Compound & Symmetry & System & Functional & Atomic volume [Å³/atom] \\
\hline
tetragonal Ba$_2$SbBr & P4/mmm & - & r2SCAN meta-GGA & 42 \\
CdSbP & C2 & +0.5% uniaxial strain along [100] & DFT-LDA & 25 \\